Computed values

We ran HSE06+D3(BJ) on a Zr-for-Bi substitution (6-fold site) in laitakarite (Bi<sub>4</sub>Se<sub>3</sub>) (1 in 16) and found that its calculated energy separation between the highest filled and lowest empty states is 0.000 eV.
When neutral interstitial H in Rb<sub>2</sub>Pt<sub>3</sub>S<sub>4</sub> in Fmmm (36-atom cell) is calculated with HSE06, the calculated energy separation between the highest filled and lowest empty states is 1.125 eV, the net magnetic moment of the simulation cell (spin only) is 1 μB and the largest local spin magnetic moment μ<sub>spin</sub> is 0.315 μB.
We ran rVV10 on a Sb-for-Sn substitution (next to 3 S and 3 Se) in SnGeSSe<sub>3</sub> in P3m1 (25% Sb) (remark: doubtful: it relaxed to a cell whose proportions differ from the given one's by over 8%) and found that its calculated energy separation between the highest filled and lowest empty states is 0.000 eV.
We ran SOGGA11 on a neutral As antisite on the Sb site (site 3 of 3) in InGa<sub>3</sub>AsSb<sub>3</sub> in Pmm2 (32-atom cell) and found that its calculated energy separation between the highest filled and lowest empty states is 0.000 eV.
When a Cu-for-Mn substitution in MnBiVO<sub>5</sub> in P1 (1 in 4) is calculated with r2SCAN+rVV10, the calculated energy separation between the highest filled and lowest empty states is 0.583 eV.
We ran PBEsol on an In-for-Cd substitution in CdZnSeTe in Pmm2 (25% In) and found that its calculated energy separation between the highest filled and lowest empty states is 0.000 eV.
We ran HSE06 on a Cu-for-Ga substitution in chalcopyrite AgGaSe<sub>2</sub> in I-42d (1 in 8) and found that its calculated energy separation between the highest filled and lowest empty states is 0.000 eV.
We ran BEEF-vdW on ZB InAs and found that its calculated energy separation between the highest filled and lowest empty states is 0.000 eV.
When Ga substituting for Al (next to 1 As and 3 Sb) in InAl3AsSb3 in Pm (1 in 12) is calculated with LDA, the calculated energy separation between the highest filled and lowest empty states is 0.103 eV.
We ran r2SCAN on a P-for-N substitution (site 2 of 2) in Ti<sub>4</sub>InN<sub>3</sub> in P6<sub>3</sub>/mmc (16.7% P) and found that its calculated energy separation between the highest filled and lowest empty states is 0.000 eV.
We ran r2SCAN on Ta substituting for Cu in Cu2ZnGeTe4 in I-42m (1 in 8) and found that its calculated energy separation between the highest filled and lowest empty states is 0.000 eV.
We ran HSE06 on neutral interstitial F in In<sub>7</sub>As<sub>5</sub>Sb<sub>2</sub> in Cm (42-atom cell) and found that its calculated energy separation between the highest filled and lowest empty states is 0.000 eV.